[PET-OMat-S (machine-learned potential)] Ta3Pd [Cmmm]: volume = 17 Å³/atom
[DFT-r2SCAN] tetragonal AuCu2Ag [I-4m2, #119]: volume = 15 Å³/atom